Simulation summary

The neutral sulfur vacancy (site 3 of 6) in Mg3Cd5S6Se2 in Cm (32-atom supercell, referenced to the pure elements) was studied in r²SCAN, where its ΔEf equals 3.15 eV.
Within r²SCAN, Pt2Pd4In in C2/m is found to have a D(E) averaged from about 0.2 eV below to about 0.2 eV above EF of 0.868 states/eV per atom.
Within GGA-PBEsol, Sn6SiO8 in F-43m is found to have an enthalpy of formation of -1.61 eV atom⁻¹.
A palladium-for-cobalt substitution in PuCo2 in Fd-3m (1 out of 16) was studied in LDA (remark: doubtful), where its D(E) averaged from about 0.4 eV below to about 0.4 eV above EF equals 2.343 states/eV per atom, its spin polarization near the Fermi level equals 70.78 %, its total magnetization of the cell equals 27.55 μ_B and its highest spin magnetic moment among all atomic sites equals 4.405 μ_B.
Sc4FeCo3 in I4/mmm was studied in OFR2, where its D(E) averaged from about 0.4 eV below to about 0.4 eV above EF equals 0.706 states/eV per atom.
NaAg2Tl3S6 in C2/m was studied in PET-MAD-S 1.6 (machine-learned potential), where its enthalpy of formation equals -0.38 eV atom⁻¹.
Within GGA-PBEsol, a cadmium-for-tungsten substitution in ω-WB2 (1 out of 16) is found to have a ΔE_sub of 4.20 eV.
Within r²SCAN, a (110) slab of V8Ir in I4/mmm (18.8 Å thick layer) is found to have a mean distance to the closest neighbouring atom of 2.542 Å, a film thickness (nucleus to nucleus) of 16.87 Å and a shortest interatomic distance of 2.514 Å.
Within HSEsol, the (11-20) surface of CaZnOS in P63mc (9.3 Å film) is found to have a calculated Eg^dir of 3.900 eV. Measurements on bulk CaZnOS (hexagonal, P63mc) find a band gap of 3.7 eV.
Sn7GeTe8 in Cm was studied in rev-vdW-DF2, where its mean interatomic distance between tin and its 3 nearest neighbouring atoms equals 3.020 Å and its mean interatomic distance between germanium and its 3 nearest neighbouring atoms equals 2.818 Å.
Within BEEF-vdW, a neutral Pt-on-Sn antisite in Pt7Sn in Fm-3m (32-atom cell) is found to have a D(E) averaged from about 0.4 eV below to about 0.4 eV above EF of 1.173 states/eV per atom.
Within GGA-PBEsol, a (110) slab of CaMoO4 in I41/amd (5.2 Å thick layer) is found to have a conduction band minimum below the vacuum level of 3.65 eV.
A (10-11) slab of Cu in R-3m (10.8 Å thick layer) was studied in PET-OMat-S (machine-learned potential), where its specific surface energy equals 1.48 J/m2. Experiment gives Cu (Fm-3m) a mean surface energy of 1.6 J/m² (just below melting point, approximate).
Within PET-OMat-S (machine-learned potential), MgRh3In2 in P-3m1 is found to have a lowest optical phonon frequency at Γ (imaginary shown as negative) of 113.1 cm-1.
A neutral S vacancy in NiSO4 in Cmcm (48-atom cell) was studied in r²SCAN (remark: not the ground state; doubtful), where its total magnetization of the cell equals 16 μ_B.
Within PET-MAD-S 1.6 (machine-learned potential), LuPtP in P-6m2 is found to have a volume per atom of 17.9 A^3/atom.
Within HSE, a (100) slab of VW2GeSi5 in Fmm2 (9.0 Å thick layer) (remark: doubtful: it includes the strain energy of another functional's geometry) is found to have a specific surface energy of 2.46 J/m2.
Within HSE12s, a (010) slab of HfNb2MoC4 in C2/m (4.7 Å thick layer) is found to have a calculated bandgap of 0.00 eV.
The (110) surface of Zr2Ni2GeSb in I-42d (4.2 Å film) was studied in HSE, where its calculated bandgap equals 0.00 eV.
WO3 in Pbcm was studied in HSE, where its calculated widest gap in the density of states around EF equals 2.659 eV and its calculated energy separation between the highest filled and lowest empty states equals 2.659 eV. Experimentally, WO3 (P21/c) has a band gap of 2.72 eV.
Within optB88-vdW, Pt5Ni3Si8 in Pm is found to have a D(E) averaged from about 0.4 eV below to about 0.4 eV above EF of 0.272 states/eV per atom.
A (010) slab of Cu3O2F2 in P21/c (12.0 Å thick layer) was studied in r²SCAN, where its calculated bandgap equals 0.71 eV.
Within r²SCAN, Ni4Co3In3 in P2/m is found to have a volume per atom of 15.0 A^3/atom.
Within optB88-vdW, a (001) slab of Y2Pt6Al in C2/m (18.0 Å thick layer) is found to have a vacuum work function of 5.09 eV.
The (010) surface of K2Ti2O5 in C2/m (5.7 Å film) was studied in GGA-PBEsol, where its specific surface energy equals 0.63 J/m2.
Within rMS-RPBEl, a (110) slab of In2Te in C2/m (12.4 Å thick layer) is found to have a vacuum work function of 4.03 eV.
Within optB88-vdW, 4Hc-TaSe2 is found to have a D(E) averaged from about 0.4 eV below to about 0.4 eV above EF of 0.671 states/eV per atom.
BaSr3Zr4O12 in Pm was studied in r²SCAN, where its cell length a equals 5.844 Å, its unit-cell edge length b equals 8.260 Å and its c-axis length equals 5.862 Å.
Within MACE-MPA-0 (machine-learned potential), ScAu8Ga2 in P-1 is found to have a lowest optical phonon frequency at Γ (imaginary shown as negative) of 34.76 cm-1.
A (100) slab of LaRhNiGa2 in P4/nmm (6.4 Å thick layer) was studied in HISS, where its vacuum work function equals 3.69 eV.
Sc8Ta in I4/mmm was studied in PET-MAD-S 1.6 (machine-learned potential), where its c44 equals 36.66 GPa, its Poisson's ratio νH in the Hill approximation equals 0.330, its speed of sound (longitudinal, polycrystalline) equals 4.197 km/s, its vt (polycrystal) equals 2.112 km/s and its Debye temperature from elastic constants equals 244.5 K.
Within HSE, a (110) slab of Hf2Zr2NbN5 in I4mm (4.5 Å thick layer) (remark: doubtful: it includes the strain energy of another functional's geometry) is found to have a specific surface energy of 1.55 J/m2.